| Crystal | Space group | Case | Theory | Remark | D(E) averaged from about 0.2 eV below to about 0.2 eV above EF [states/eV per atom] |
|---|---|---|---|---|---|
| SnSb | Pmna | under biaxial strain of -1% in the (001) plane | DFT-PBEsol | doubtful: the k-mesh, or the interpolation on it, may be too coarse | 0.521 |